Within PBEsol on HSE06 geometries, the Au–Li complex (Au(Si)–Li(i)) in diamond cubic Si [#227] (q = -1, S = 1/2, approximately C1 symmetry) is found to have a summed spin population Σρ(Au) of 0.15 electrons, a summed spin population Σρ(Li) of 0.02 electrons and a summed spin population Σρ(Si) of 0.83 electrons.